Crystal & Symmetry & Functional & Result \\
\hline
CrUO4 & Pbcn & r²SCAN+U & magnetisation μ$_{0M}$ 0.63 T \\
MnRh3Zn4 & P4/mmm & r²SCAN+SOC & magnetocrystalline anisotropy energy per unit volume -1.43 MJ/m³; magnetocrystalline anisotropy energy -0.97 meV per magnetic atom; spin magnetization 0.43 T \\
C$_{18}$H$_{8}$F$_{2}$S$_{2}$ & P2$_{1}$/c & r²SCAN+rVV10 shifted to the HSE06 gap & optical absorption edge at 1 μm⁻¹ (direct transitions only) 3.17 eV; theoretical absorption onset relative to the band gap 0.01 eV; optical absorption edge at 10 μm⁻¹ (direct transitions only) 3.31 eV; direct optical absorption coefficient α at λ = 589 nm 0.00 per μm; theoretical maximum power conversion efficiency of a 0.5 μm thick solar cell from direct absorption 2.9 % \\
Al$_{3}$RhCo$_{2}$ & P4/mmm & r2SCAN & mean imaginary dielectric constant ε₂ due to interband transitions at wavelengths of 800 to 2500 nm 27 \\
Zn$_{2}$Y$_{6}$S$_{3}$ & C2/m & r2SCAN & shortest Y–S bond length 2.75 angstrom; shortest Y–Zn bond length 2.87 angstrom \\
C$_{18}$H$_{30}$N$_{4}$S$_{2}$ & P$\bar{1}$ & r²SCAN+rVV10 shifted to the HSE06 gap & principal refractive index at 589 nm (26° from b) 1.57; principal index of refraction at λ = 589 nm with vibration direction 29° from c 1.75; refractive index for 589 nm light polarised at an angle of 31° to the a-axis 1.79 \\
Bi$_{3}$PdCa$_{3}$ & C2/m & r²SCAN+rVV10 & shortest Pd–Bi bond length 2.76 angstrom; shortest Ca–Pd bond length 3.14 angstrom; shortest Ca–Bi bond length 3.19 angstrom \\
Al$_{2}$TaZr & Pnma & r2SCAN & stiffness coefficient c$_{11}$ 189 GPa; stiffness coefficient c$_{12}$ 93.4 GPa; stiffness coefficient c$_{13}$ 89.2 GPa; stiffness coefficient c$_{22}$ 183 GPa; stiffness coefficient c$_{23}$ 110 GPa; stiffness coefficient c$_{33}$ 204 GPa \\
Au$_{3}$Cu$_{2}$Pd$_{3}$ & Immm & r2SCAN & ε″ (interband, 0.5 eV) 37; ε″ (interband, 0.75 eV) 63; ε″ (interband, 1 eV) 35; ε″ (interband, 1.25 eV) 25; ε″ (interband, 1.5 eV) 21; ε″ (interband, 2 eV) 15 \\
KCsSiTe$_{2}$Se & C2/m & r²SCAN+rVV10 & V$_{zz}$(Cs) 5.25 ×10²¹ V/m²; Cs-site field-gradient asymmetry parameter 0.24; unsigned quadrupole coupling constant (QCC) of Cs 0.435 MHz; max. NQR freq. (Cs) 0.093 MHz; V$_{zz}$(K) -1.08 ×10²¹ V/m²; K-site field-gradient asymmetry parameter 0.27 \\
Bi$_{4}$Zn$_{2}$Cu$_{2}$Ca$_{3}$ & P$\bar{3}$m1 & r²SCAN+rVV10 & ε″ (interband, 3 eV) 21; ε″ (interband, 5 eV) 8.5 \\
C13H6CrO5 & P-1 & r²SCAN+rVV10 shifted to the HSE06 gap & refractive index in the long-wavelength limit 2.02; ion-clamped dielectric constant 4.07; n(589 nm) 2.58; optical birefringence (λ → ∞) 0.197; optical anisotropy Δn (589 nm) 1.290; optical absorption edge at 1 μm⁻¹ (direct transitions only) 2.02 eV \\